Simulation summary

When Ba on Hf's site next to interstitial Cu in monoclinic HfO2 in P21/c (charge -3, atom: Ba with 7 O at 2.39 to 2.63 Å and 1 Cu at 2.97 Å, part of the defect) is calculated with PBEsol ΔSCF on r2SCAN geometries (remark: such values missed their lab check, which had only other elements), the Ba 3d binding energy minus that of barium substituting for hafnium in charge state -2 is -0.08 eV.